Calculated properties

r2SCAN+rVV10 predicts that the reaction OMe* → H2C=O* + H* (ligand's decomposition on a metal; following MeOH → OMe* + H) on pristine Co(0001) surface (A = 0.84 nm² per surface cell) has a TS bond length of the C–H bond that is cleaved of 1.59 angstrom and a lower limit of the transition-state imaginary frequency of 954 cm-1. r2SCAN+rVV10 gives the reaction CH3(g) + H* → CH4(g) (abstraction by a radical) at a surface Ge atom next to Ge on Si(001)-2×1 with H termination (in-plane supercell area of 2.36 nm²) a TS bond length of the new C-H bond of 2.05 angstrom and a TS bond length of the scissile Ge-H bond of 1.56 angstrom.